{"compound": "monoclinic vanadium dioxide", "space_group": "P2_1/c, No. 14", "method": "DFT-r2SCAN", "magnetic moment increase Δμ/μ under 1% tensile volumetric strain [%]": 0.64}
{"compound": "Cr2MnB3", "space_group": "Cmcm", "method": "DFT-r2SCAN", "magnetic moment increase Δμ/μ under 1% tensile volumetric strain [%]": 3.14}